DFT results

crystal	system	theory	remark	new O-H bond length in the product [Å]
amorphous SiO2 with a surface OH density of 4.1 nm⁻²	etch step (*O)SiF3 + H2S(g) → *OH + SiF3(SH)(g) (H2S breaking the last Si-O back bond; once the site has reacted with 2 HF), at the Si that starts bonded to F at 1.56, F at 1.57, F at 1.57 and O at 1.60 Å, whose 1.60 Å bond breaks, 1.45 nm² cell	r2SCAN+rVV10	one patch of a glass that a learned potential made; one site of one small amorphous model; the surface is metastable, as it has a lower form	0.97